Calculated properties

Q: What does PBEsol give for Au2CuZn (P4/mmm)?
A: The formation enthalpy is -0.1 eV per atom.

Q: What does PBEsol give for CsTe2Y (P63/mmc)?
A: The lowest zone-center optical phonon frequency (negative if imaginary) is 29.69 cm⁻¹, the orientationally averaged electronic relative permittivity ε_r,∞ is 6.907, the κ_l,avg (300 K) is 1.791 W m⁻¹ K⁻¹, the κ_L perpendicular to c at 300 K is 1.991 W m⁻¹ K⁻¹, the c-axis lattice thermal conductivity at 300 K is 1.392 W m⁻¹ K⁻¹ and the direction-averaged lattice contribution to the thermal conductivity at 300 K with every element isotopically pure is 1.797 W m⁻¹ K⁻¹.